With r²SCAN, we obtain for Ca2Ni3PtSb4 [P-4m2, No. 115] a L* (CIELAB colour) of 71, a CIELAB a* (+ red, − green) of 6, a yellowness (b*) of 4 and a chroma (C*_ab) of 7.
With r²SCAN, we obtain for CsMn(CN)3 [Fm-3m] a L* (CIELAB colour) of 33, a CIELAB a* (+ red, − green) of -3, a yellowness (b*) of -11 and a chroma (C*_ab) of 12.
Calculations on Ti5RhPt2 [P-4m2] with r²SCAN yield a L* (CIELAB colour) of 79, a CIELAB a* (+ red, − green) of 2, a yellowness (b*) of 3 and a chroma (C*_ab) of 3.
Calculations on Ti3SnC2 MAX phase with r²SCAN yield a L* (CIELAB colour) of 75, a CIELAB a* (+ red, − green) of -1, a yellowness (b*) of 1 and a chroma (C*_ab) of 2.